Simulation summary

Q: What does Boltzmann equation in PET-MAD, on a structure that the potential relaxed and DFT didn't give for CaSc2Te4 [C2/m, monoclinic] (temperature: 300)?
A: The share of the lattice thermal conductivity that is tunnelling between modes at 300 K by the Boltzmann equation in a learned potential is 3.76 %, the share of the heat-carrying phonons' scattering that is by four-phonon collisions at 300 K by the Boltzmann equation in a learned potential is 7.5 %, the free path beyond which half of the heat is carried at 300 K by the Boltzmann equation in a learned potential is 32.0 nm, the lattice thermal conductivity along a at 300 K by the Boltzmann equation in a learned potential is 1.79 W/(m K), the lattice thermal conductivity along b at 300 K by the Boltzmann equation in a learned potential is 4.21 W/(m K) and the lattice thermal conductivity along c at 300 K by the Boltzmann equation in a learned potential is 3.01 W/(m K).

Task: estimate the r2SCAN meta-GGA result for Al4Fe2O9 [P-3c1, trigonal].
Answer: shear modulus 128 GPa and Young's modulus 327 GPa